First-principles data

| crystal | symmetry | theory | result |
|---|---|---|---|
| AlRhRu | Cmcm, #63 | r2SCAN+rVV10 | density of states within about 0.2 eV of the Fermi energy 0.932 states/eV per atom |
| ScMoB2 | Amm2 | SevenNet-l3i5 (machine-learned potential) | ΔH_f -0.60 eV atom⁻¹ |